harmonic transition-state theory on rev-vdW-DF2 run on cyclo[C(CH2CH3)(O)CHCHCHCH]* → CH3CH2C(O)CHCHCHCH* on Mo(110) (remark: this method missed its lab check on barriers) finished: log10(kf/s⁻¹) at 200 °C = 7.0, log10(kf/s⁻¹) at 300 °C = 8.0, log10(kf/s⁻¹) at 400 °C = 8.7, base-10 logarithm of the reverse reaction rate constant in s⁻¹ at 300 °C = 3.4
harmonic transition-state theory on r²SCAN+rVV10//rev-vdW-DF2 run on cyclo[C(C(C)(CH2))CH(O)CHC(C)CHCH]_ad + O_ad → cyclo[C(C(C)(CH2))CH(O)CC(C)CHCH]_ad + OH_ad on the (0001) surface of Ru (remark: the same calculation in rev-vdW-DF2 missed its lab check on barriers) finished: lg(kf/s⁻¹) at 200 °C, site-normalised, unit coverages = -10.3, lg(kf/s⁻¹) at 300 °C, site-normalised, unit coverages = -6.1, lg(kf/s⁻¹) at 400 °C, site-normalised, unit coverages = -3.1, log10 kb (s⁻¹ per site, unit coverages) at 300 °C = 7.4